Simulation summary

crystal	symmetry	system	method	remark	result
Nb8Pd	I4/mmm	neutral Nb vacancy (8-fold site), 27-atom cell	DFT-PBEsol	-	mean density of states in a window of roughly ±0.4 eV centred on EF 0.981 states/eV per atom
ordered Hf0.75Ti0.25N	C2/m, No. 12	-	DFT-r2SCAN	-	mean density of states in a window of roughly ±0.4 eV centred on EF 0.353 states/eV per atom
Mo2C	Pnnm	neutral Mo vacancy, 24-atom cell	DFT (LDA)	doubtful: the average over energy may be far from the value at the Fermi level itself, and can even change the other way	mean density of states in a window of roughly ±0.4 eV centred on EF 0.573 states/eV per atom
ordered NbS0.5Se1.5	P-6m2, No. 187	Sb_Nb center (site 1 of 3), 1 in 12	GAM	-	mean density of states in a window of roughly ±0.4 eV centred on EF 0.684 states/eV per atom
antiperovskite Ni3ZnC	-	Ga_Zn center, 1 in 8	DFT (LDA)	-	mean density of states in a window of roughly ±0.4 eV centred on EF 0.679 states/eV per atom
MgY3Rh8	Cm, No. 8	neutral v_Y center (next to 3 Mg, 12 Rh and 1 Y), 36-atom cell	DFT-HSE06	-	mean density of states in a window of roughly ±0.4 eV centred on EF 0.540 states/eV per atom
Ba2CuZnO4	P4/mmm, No. 123	Sb_Cu center, 1 in 4	r2SCAN+SOC	-	mean density of states in a window of roughly ±0.4 eV centred on EF 0.267 states/eV per atom
Hf3Nb4C2N5	Cm, No. 8	-	rev-vdW-DF2	-	mean density of states in a window of roughly ±0.4 eV centred on EF 0.332 states/eV per atom
NiTeO2	R-3m, No. 166	-	DFT-r2SCAN	-	mean density of states in a window of roughly ±0.4 eV centred on EF 0.275 states/eV per atom; maximum local spin moment 1.621 Bohr magnetons
Nb2CrMn	P4/mmm, No. 123	neutral Cr_Nb center, 32-atom cell	r2SCAN+rVV10	-	mean density of states in a window of roughly ±0.4 eV centred on EF 0.668 states/eV per atom
In2Te	P-3m1, No. 164	neutral In_Te center, 54-atom cell	DFT-HSE06	-	mean density of states in a window of roughly ±0.4 eV centred on EF 0.259 states/eV per atom
SrPd4Ag	F-43m, No. 216	neutral v_Sr center, 24-atom cell	DFT-r2SCAN	-	mean density of states in a window of roughly ±0.4 eV centred on EF 0.585 states/eV per atom
CaCu6As2	P4/mmm	neutral As interstitial, 36-atom cell	DFT-HSE06	-	mean density of states in a window of roughly ±0.4 eV centred on EF 0.236 states/eV per atom
AlNi6Cu	P4/mmm	-	DFT-HSE06	-	mean density of states in a window of roughly ±0.4 eV centred on EF 0.394 states/eV per atom; spin polarization near the Fermi level -48.43 %; maximum local spin moment 0.686 Bohr magnetons
Ti12ZnGa3	P4/mmm, No. 123	-	vdW-DF-cx	-	mean density of states in a window of roughly ±0.4 eV centred on EF 1.141 states/eV per atom
Au4In3SnSb4	Cm, No. 8	neutral Sn_Sb center (site 2 of 4), 36-atom cell	DFT-r2SCAN	-	mean density of states in a window of roughly ±0.4 eV centred on EF 0.363 states/eV per atom
YMnPt6	P4/mmm	Pd substituting for Pt (next to 8 Pt and 4 Y), 1 in 24	DFT-r2SCAN	-	mean density of states in a window of roughly ±0.4 eV centred on EF 0.692 states/eV per atom; spin polarization near the Fermi level 5.85 %; total magnetization of the cell 18.59 Bohr magnetons; maximum local spin moment 4.209 Bohr magnetons
Rh2CuAl	P4/mmm, No. 123	Ga_Al center, 1 in 8	DFT-HSE06	-	mean density of states in a window of roughly ±0.4 eV centred on EF 0.591 states/eV per atom
Ni3Au2Zn3	P-4m2, No. 115	Li_Au center (next to 4 Ni and 8 Zn), 25% Li	SCAN	doubtful: the k-mesh, or the interpolation on it, may be too coarse	mean density of states in a window of roughly ±0.4 eV centred on EF 0.497 states/eV per atom
Au2Ga2Sn	P63/mmc	Si substituting for Ga, 1 in 12	DFT (LDA)	-	mean density of states in a window of roughly ±0.4 eV centred on EF 0.331 states/eV per atom
Y2PdSe	R-3m	Te substituting for Se, 1 in 7	DFT-r2SCAN	-	mean density of states in a window of roughly ±0.4 eV centred on EF 0.601 states/eV per atom
Y2RuCo	P4/mmm, No. 123	Fe_Ru center, 1 in 8	DFT-r2SCAN	doubtful: the run may have ended in a false, metastable or unconverged electronic or spin state	mean density of states in a window of roughly ±0.4 eV centred on EF 0.788 states/eV per atom; spin polarization near the Fermi level -37.88 %; total magnetization of the cell 6.715 Bohr magnetons; maximum local spin moment 2.639 Bohr magnetons
ordered VMoGe1.5Si2.5	Amm2, No. 38	Hf_V center (next to 3 Ge and 7 Si), 1 in 6	HSE12	-	mean density of states in a window of roughly ±0.4 eV centred on EF 0.227 states/eV per atom
Sb8Te3	C2/m, No. 12	I_Te center (6-fold site), 1 in 9	r2SCAN+D3(BJ)	-	mean density of states in a window of roughly ±0.4 eV centred on EF 0.314 states/eV per atom